DFT results

## MgO (space group Fm-3m), Fe on Mg's site, charge -1, spin 3/2, about D2h symmetry, nucleus: Fe with 6 O at 2.22 to 2.23 Å, part of the defect and with the most spin
HSE06 hybrid DFT results
remark: transition-metal guests' couplings missed their lab check; the orbital term is left out, and may be large
⁵⁷Fe hyperfine coupling constant A_1 (principal values A_1, A_2, A_3 in order of increasing magnitude): -16.5 MHz
principal component of the ⁵⁷Fe hyperfine tensor (second largest in magnitude): -19.9 MHz
largest-magnitude principal value of the ⁵⁷Fe hyperfine tensor: -29.5 MHz
core polarisation contribution to the ⁵⁷Fe Fermi contact coupling: -30.6 MHz